Computed values

At the r²SCAN level, LiP (P21/c) shows a B$_{0}$ of 43 GPa.
According to r²SCAN, V$_{13}$Ga$_{3}$ (Amm2) has an E$_{f}$ of -0.2 eV atom⁻¹.
According to r²SCAN, Ca$_{10}$(AsO$_{4}$)$_{6}$S (P$\bar{3}$) has a magnitude of the S quadrupole coupling constant of 5.38 MHz and a max. NQR freq. (S) of 2.69 MHz.
According to r²SCAN, Sn (Pm$\bar{3}$m) has an elastic modulus c$_{11}$ of 121 GPa, an elastic modulus c$_{12}$ of 19.5 GPa and an elastic modulus c$_{44}$ of 5.6 GPa.
At the r²SCAN level, Ba$_{4}$GdSbO$_{8}$ (Cmmm) shows a magnetization M of 0.5 μ_B/atom.
At the r²SCAN level, YCo2Sb2 (I4/mmm) shows a Co spin moment magnitude (with SOC) of 0.97 Bohr magnetons and a net spin moment with SOC of 1.74 μB per formula unit.
According to r²SCAN, Mn$_{4}$Al$_{3}$ (C2/m) has a plasma energy ħω_p of 3.05 eV, a Fermi velocity v$_{F}$ (rms) of 2.56 ×10⁵ m/s, a ρ$_{0λ}$ product of 15.1 ×10⁻¹⁶ Ω m², a minimum unscreened plasma frequency of 2.27 eV, a largest principal plasma frequency of 3.72 eV and a ρ$_{0λ}$ along the best axis of 10.2 ×10⁻¹⁶ Ω m².
According to r2SCAN+rVV10, PbMgIn$_{2}$Br$_{6}$ (R3) has a density of states effective mass for electrons of 1.5 m₀, an effective density of states in the conduction band at 300 K of 4.4e+19 per cm³, an energy separation between the two lowest conduction bands of 0.49 eV, a hole effective mass m$_{h}$* of 2.3 m₀, a valence band DOS mass of 2.9 m₀ and a N$_{V}$ (300 K) of 1.2e+20 per cm³.